Computed values

| compound | system | functional | remark | result |
|---|---|---|---|---|
| non-crystalline In–Ga–Zn oxide with [In]:[Ga]:[Zn] = 3:1:2 | O atom (bonded to 1 In, 1 Ga and 1 Zn; 3.02 Å from the defect) at an O vacancy holding one H (charge -1; as H on metal; the missing O was bonded to 3 In and 1 Ga; nearest metals In at 2.0 Å, Ga at 2.1 Å, In at 2.2 Å, In at 2.2 Å and Zn at 3.3 Å) | HSE06 on r2SCAN geometries | such values missed their lab check; a learned potential made the glass; it may ionize in a larger cell; metals trap two of the electrons, and in HSE06 such forms are almost never as stable as charge +1 | quadrupole coupling C_Q of ¹⁷O 5.19 MHz |
| non-crystalline In–Ga–Zn oxide with [In]:[Ga]:[Zn] = 3:2:1 | O atom (bonded to 2 In and 1 Ga; 3.99 Å from the defect) at interstitial H (charge -1; as a hydroxyl; nearest metals Zn at 2.2 Å, Zn at 2.4 Å, Zn at 2.5 Å, In at 3.0 Å and In at 3.1 Å) | r²SCAN | such values missed their lab check; a learned potential made the glass; the structure isn't a minimum in HSE06; it may ionize in a larger cell; metals trap two of the electrons, and in HSE06 such forms are almost never as stable as charge +1 | quadrupole coupling C_Q of ¹⁷O 5.40 MHz; field-gradient asymmetry η 0.37 |
| amorphous InGaZnO4 (cooled at 270 K/ps) | O atom (bonded to 3 In; 3.22 Å from the defect) at an O vacancy with one H 4.6 Å away (charge +1; as H on metal; the missing O was bonded to 1 In and 3 Zn; the metals nearest to the vacant site are Zn at 1.9 Å, Zn at 2.3 Å, In at 2.6 Å, Zn at 2.9 Å and Ga at 3.2 Å) | LAK on r2SCAN geometries | such values missed their lab check; a learned potential made the glass; includes a lasting rearrangement of the glass | quadrupole coupling C_Q of ¹⁷O 5.04 MHz |
| amorphous In-Ga-Zn oxide (In:Ga:Zn = 2:3:1) | O atom (bonded to 3 Ga; to 3 Ga and 1 Zn without the defect; 2.21 Å from the defect) at an O vacancy (charge +2; the missing O was bonded to 3 In and 1 Ga; nearest metals In at 2.4 Å, In at 2.4 Å, In at 2.5 Å, Ga at 2.6 Å and Ga at 2.6 Å) | LAK on r2SCAN geometries | such values missed their lab check; a learned potential made the glass; includes a lasting rearrangement of the glass | quadrupole coupling C_Q of ¹⁷O 4.99 MHz |
| amorphous GaZnO_x (Ga/Zn = 5/1) | O atom (bonded to 3 Ga; 3.39 Å from the defect) at interstitial H (charge +1; as a hydroxyl; nearest metals Ga at 2.3 Å, Ga at 2.4 Å, Ga at 2.5 Å, Ga at 2.6 Å and Ga at 3.4 Å) | LAK on r2SCAN geometries | such values missed their lab check; a learned potential made the glass; includes a lasting rearrangement of the glass | quadrupole coupling C_Q of ¹⁷O 5.40 MHz |
| amorphous InZnO_x (In/Zn = 5/1) | O atom (neighbours Zn at 2.04 Å (which has 4 O), In at 2.07 Å (5 O), In at 2.16 Å (6 O), In at 2.52 Å (6 O); 2.38 Å from the defect) at an O vacancy (charge +2; the missing O was bonded to 4 In; nearest metals In at 2.4 Å, In at 2.4 Å, In at 2.5 Å, In at 2.6 Å and Zn at 3.7 Å) | HSE06 on r2SCAN geometries | such values missed their lab check; a learned potential made the glass; the sign means little, as η is near 1 | quadrupole coupling C_Q of ¹⁷O -2.98 MHz; field-gradient asymmetry η 0.87 |
| non-crystalline In–Ga–Zn oxide with [In]:[Ga]:[Zn] = 5:1:6 | O atom (bonded to 1 Ga and 2 Zn; 3.28 Å from the defect) at an O vacancy (charge 0; the missing O was bonded to 1 In and 3 Zn; nearest metals In at 1.8 Å, Zn at 1.9 Å, Zn at 2.1 Å, Zn at 2.7 Å and Zn at 3.7 Å) | HSE06 on r2SCAN geometries | such values missed their lab check; a learned potential made the glass | quadrupole coupling C_Q of ¹⁷O 5.10 MHz |
| non-crystalline In–Ga–Zn oxide with [In]:[Ga]:[Zn] = 1:4:1 | O atom (bonded to 2 Ga and 2 Zn; 2.81 Å from the defect) at an O vacancy holding one H (charge +1; as H on metal; the missing O was bonded to 2 Ga and 1 Zn; nearest metals Ga at 1.9 Å, Ga at 1.9 Å, Zn at 2.3 Å, Zn at 3.6 Å and Zn at 3.7 Å) | r²SCAN | such values missed their lab check; a learned potential made the glass | quadrupole coupling C_Q of ¹⁷O 2.73 MHz; field-gradient asymmetry η 0.65 |
| amorphous Ga-Zn oxide (Ga:Zn = 1:1) | O atom (bonded to 1 Ga and 2 Zn; 2.65 Å from the defect) at interstitial H (charge +1; as a hydroxyl; nearest metals Ga at 2.4 Å, Ga at 2.4 Å, Zn at 2.5 Å, Zn at 2.6 Å and Zn at 2.9 Å) | r²SCAN | such values missed their lab check; a learned potential made the glass | quadrupole coupling C_Q of ¹⁷O 6.13 MHz; field-gradient asymmetry η 0.44 |
| non-crystalline In–Ga–Zn oxide with [In]:[Ga]:[Zn] = 5:1:3 | O atom (bonded to 3 In at 2.05 to 2.26 Å), pristine, quenched model 5 | r²SCAN | such values missed their lab check; a learned potential made the glass | quadrupole coupling C_Q of ¹⁷O 4.77 MHz; field-gradient asymmetry η 0.78 |
| non-crystalline In–Ga–Zn oxide with [In]:[Ga]:[Zn] = 2:1:3 | O atom (bonded to 2 In, 1 Ga and 1 Zn; 3.35 Å from the defect) at an O vacancy holding one H (charge -1; as H on metal; the missing O was bonded to 2 In and 2 Zn; nearest metals Zn at 1.7 Å, In at 1.8 Å, Zn at 2.0 Å, In at 2.4 Å and In at 3.5 Å) | LAK on r2SCAN geometries | such values missed their lab check; a learned potential made the glass; it may ionize in a larger cell; metals trap two of the electrons, and in HSE06 such forms are almost never as stable as charge +1 | quadrupole coupling C_Q of ¹⁷O 3.10 MHz |
| amorphous In-Ga oxide (In:Ga = 1:1) | O atom (bonded to 2 In and 1 Ga; 3.96 Å from the defect) at an O vacancy (charge 0; the missing O was bonded to 3 Ga; nearest metals Ga at 1.5 Å, Ga at 1.6 Å, Ga at 2.4 Å, In at 3.4 Å and Ga at 3.4 Å) | LAK on r2SCAN geometries | such values missed their lab check; a learned potential made the glass | quadrupole coupling C_Q of ¹⁷O 3.77 MHz |